Crystal; Symmetry; System; Theory; Cleaving energy [J/m²]
brucite H2MgO2; P-3m1; 2D sheet, 2 monolayers; rVV10; 0.56
germanium monophosphide; C2/m; 2D sheet, layer number N = 1; PET-OMAD-S+D3(BJ) (machine-learned potential); 0.79
InGaSe2; P-3m1; sheet, 3 layers; PBE+D3(BJ); 0.29
1T-platinum(IV) selenide; -; 2D sheet, 4 monolayers; rev-vdW-DF2; 0.47